r²SCAN+rVV10 run on P21/c HfO2 with 6.25% of the cations replaced by Si, in-plane lattice fixed to the polar phase's (111) plane at 0% biaxial strain, most stable orientation of this phase, one Hf30Si2O64 special quasirandom structure (remark: the monoclinic phase is strongly distorted) finished: effective coordination number (ECN) of Si = 4.8, mean bond length around Si = 1.745 Å, effective coordination number (ECN) of Hf = 6.1, mean bond length around Hf = 2.108 Å, effective coordination number (ECN) of O = 2.9, mean bond length around O = 2.067 Å